Calculated properties

- Ca₂MgZn₃ (P6₃/mmc, hexagonal): r2SCAN meta-GGA permittivity at 633 nm (ε1) -18, permittivity at 633 nm (ε2) 11
- In2Zr2TiS6 (C2/m): r2SCAN meta-GGA states at the Fermi level per eV per atom of its element (In 5s) 0.017, states at the Fermi level per eV per atom of its element (In 5p) 0.047, states at the Fermi level per eV per atom of its element (Zr 4d) 0.47, states at the Fermi level per eV per atom of its element (Ti 3d) 1.04, states at the Fermi level per eV per atom of its element (S 3p) 0.056
- NiPtZnIn (F-43m, cubic): r2SCAN meta-GGA plasma frequency 7.09 eV, rms Fermi velocity 7.91 ×10⁵ m/s, resistivity times mean free path 7.92 ×10⁻¹⁶ Ω m²
- HfPd₂Au₄ (C2/m, monoclinic): r2SCAN meta-GGA plasma frequency 3.52 eV, rms Fermi velocity 6.31 ×10⁵ m/s, resistivity times mean free path 27.9 ×10⁻¹⁶ Ω m², lowest plasma frequency 2.62 eV, highest plasma frequency 4.27 eV, resistivity times mean free path along best axis 18.4 ×10⁻¹⁶ Ω m²
- CuTa₂F₁₂ (P-1, triclinic): r²SCAN+rVV10 site moments (Cu) 0.80 μB
- CsK₂Br₃ (P-3m1, trigonal): r²SCAN+rVV10 nearest neighbours (K–Br) 3.29 Å, nearest neighbours (Cs–Br) 3.57 Å
- GaTi₃VSe₈ (R3m, rhombohedral): HSE06 hybrid DFT theoretical band gap 0.48 eV
- Co₃Te₄ (C2/m, monoclinic): HSE06 hybrid DFT theoretical band gap 0.00 eV